Simulation summary

Q: What does ωB97M-V//ωB97X-D3(BJ) give for the bimolecular gas-phase exchange GaHF2 + SiH4 → GaH2F + SiH3F (remark: not checked against measurements)?
A: The reaction enthalpy at 298 K is -37.3 kJ/mol, the Gibbs energy of reaction at 100 °C and 1 bar is -40.8 kJ/mol, the Gibbs energy of reaction at 200 °C and 1 bar is -41.6 kJ/mol, the Gibbs energy of reaction at 300 °C and 1 bar is -42.5 kJ/mol and the Gibbs energy of reaction at 400 °C and 1 bar is -43.3 kJ/mol.

Task: estimate the r2SCAN+rVV10 result for a free-standing wurtzite (P6_3mc) GaN(11-20) slab with 10 cation layers (H2O coverage of 3 per 29 Å² on each side) (remark: not checked against measurements).
Answer: change from the bulk in the spacing between cation layers 1 and 2 (counted from the surface, mean of both faces) 53.5 %, change from the bulk in the spacing between cation layers 2 and 3 (counted from the surface, mean of both faces) 1.6 %, change from the bulk in the spacing between cation layers 3 and 4 (counted from the surface, mean of both faces) -1.0 %, change from the bulk in the spacing between cation layers 4 and 5 (counted from the surface, mean of both faces) 0.3 % and change from the bulk in the spacing between cation layers 5 and 6 (counted from the surface, mean of both faces) -0.5 %

Task: estimate the HSE06 + transition-state theory with r2SCAN prefactors result for low-density a-InGaZnO4 (5.24 g/cm³) with interstitial O (site average) (remark: a learned potential made the glass; not checked against measurements; it may sooner change its charge at most sites; a lower hop is often missed).
Answer: log10 of the lowest-barrier hop's rate per second (charge 0, the O-O bond passes to another pair of O, at 100 °C) -6.4, log10 of the lowest-barrier hop's rate per second (charge 0, the O-O bond passes to another pair of O, at 250 °C) -0.8 and log10 of the lowest-barrier hop's rate per second (charge 0, the O-O bond passes to another pair of O, at 400 °C) 2.3

Q: What does GGA-PBEsol give for the isolated Bi adatom on Zn(0001) at an A step (square microfacet)?
A: The energy at the step's foot relative to the terrace is -1.058 eV.

Q: What does rev-vdW-DF2 give for RuCl4 adsorbed on Al/Ru-terminated RuAl(110) (remark: this method missed its lab check)?
A: The adsorption energy (negative if bound) is -5.91 eV and the formation energy (against Ru(s), HCl(g) and H2(g)) is -3.99 eV.

Q: What does r2SCAN+rVV10 give for polar orthorhombic (Pca21) HfO2 with Ba on 6.25% of the cation sites and compensating vacancies on 3.12% of the O sites ((111) film, +2% biaxial strain, Hf30Ba2O62 SQS cell, single domain, axis 1 = long axis, axis 3 ∥ P (fluorite reference))?
A: The clamped-ion elastic constant C33 is 430 GPa.

Q: What does r²SCAN give for Ni at the Σ17 (530)[001] symmetric tilt boundary in bcc Mo (0.87 nm² per solute atom) (remark: not checked against measurements)?
A: The free-surface segregation energy from a substitutional site in bulk Mo (negative if bound) (solute at its most stable site on either fracture surface) is -1.52 eV.

Task: estimate the DD-r2SCAN result for a substitutional Al impurity next to a substitutional S impurity in diamond (C) (ground-state configuration in each charge state).
Answer: transition level above valence band (0/-1) 4.73 eV, pressure coefficient of the transition level's height above the valence band (0/-1) 6 meV/GPa and pressure coefficient of the transition level's depth below the conduction band (0/-1) 0 meV/GPa

Q: What does PBEsol on r2SCAN geometries give for vacancy-mediated Mg diffusion in Pd2 Si1 (space group P-62m) (substitutional on the Pd site, paired with V_Pd) (remark: not checked against measurements)?
A: The solute-vacancy binding energy (positive if they attract) is 0.09 eV.

Q: What does HSE06 on r2SCAN geometries give for an O atom (bonded to 1 In and 2 Ga; 3.52 Å from the defect) at an O vacancy (charge +2; the missing O was bonded to 1 In and 2 Ga; nearest metals Ga at 2.1 Å, In at 2.3 Å, Ga at 2.4 Å, Ga at 3.0 Å and In at 3.5 Å) in amorphous In-Ga oxide (In:Ga = 1:1) (remark: such values missed their lab check; a learned potential made the glass)?
A: The quadrupole coupling C_Q of ¹⁷O is 7.32 MHz.

Task: estimate the DD-PBE0 on HSE06 geometries result for a Mn dopant on a Hf site in Hf1 O4 Zr1 (space group Pc) (polar orthorhombic phase, Hf and Zr in alternate (001) planes, charge +1, spin 2, about C1 symmetry, nucleus: Zr with 7 O at 2.02 to 2.33 Å, 3.28 Å from the atom with the most spin) (remark: not checked against measurements; a state with opposed spins is lower; the ground state is unsure; the sign means little, as η is near 1).
Answer: quadrupole coupling eQVzz/h of ⁹¹Zr 26.1 MHz

Task: estimate the PBE0-D3(BJ)/SMD//B3LYP-D4 result for the splitting of the silicon model compound Si(SiH3)(OH)2-SiH3 at the Si-Si bond by HF in water (associative path, 1 extra explicit water, 1 M etchant) (remark: this method missed its lab check).
Answer: Gibbs energy barrier at 25 °C (largest rise from the reactants or any minimum reached first) 93.6 kJ/mol and log10 of the Eyring rate per bond in s⁻¹ (25 °C, 1 mol/L of etchant) -3.6